{"compound": "KBr(001) covered by Cu(111)", "method": "r2SCAN+rVV10", "remark": "this method failed a lab check: a work of adhesion's change between two substrates", "work of separation [J/m²]": 0.44, "work of adhesion (at most twice the metal's surface energy) [J/m²]": 0.44, "contact angle [degrees]": 140}
{"compound": "crystalline Mo–a-HfSiO4 interface, with 7 O/nm² at the interface", "method": "DFT (r2SCAN)", "remark": "a learned potential made the glass; this method failed its lab check", "effective work function [eV]": 5.029}